Computed values

thermal ALD of Ni on Ni(111) from Ni(acac)2, then Al(CH3)3, doses: 10 Pa for 2 s then 100 Pa for 10 s, with 5 s purges, acac: acetylacetonate by a mean-field microkinetic model on optB88-vdW//rev-vdW-DF2 (worse than guessing on published processes) (remark: this model missed its lab check; the model has no sink for the precursor's carbon, so any that stays limits growth; no growth of Ni, with solid C favoured; that may be false, as this functional puts deposition too far uphill) → net Ni growth per cycle (100 °C) 0.00 atoms/nm², net Ni growth per cycle (200 °C) 0.00 atoms/nm²
thermal ALD of NiSi on Ni/Si-terminated NiSi(010) (axes b < a < c) from Ni(acac)2, then SiH3N(CH3)2, doses: 10 Pa for 2 s then 100 Pa for 10 s, with 5 s purges, acac: acetylacetonate by a mean-field microkinetic model on RPBE//rev-vdW-DF2 (worse than guessing on published processes) (remark: this model missed its lab check; may include a sideways shift of the top layer, which this method favours; the precursor already loosens a ligand as it lands; the model has no sink for the precursor's carbon, so any that stays limits growth; saturation is unsure, as dense layers rebuild the surface; no growth of NiSi, with solid SiO2 favoured; that may be false, as this functional puts deposition too far uphill) → net Ni growth per cycle (200 °C) 0.00 atoms/nm², net Si growth per cycle (200 °C) 0.00 atoms/nm², net Ni growth per cycle (300 °C) 0.00 atoms/nm², net Si growth per cycle (300 °C) 0.00 atoms/nm²